Calculated properties

Formula, System, Functional, Minimum bond length r_min(Sn–Cl) [Å], Length of the longest tin–chlorine bond [Å], r(Sn-OH) [Å], Sn–O distance to the aqua ligand [Å]
aqueous [SnCl3(OH)2(H2O)]⁻, "octahedral, singlet", B3LYP-D4/C-PCM with no outer waters, 2.451, 2.479, 2.034, 2.351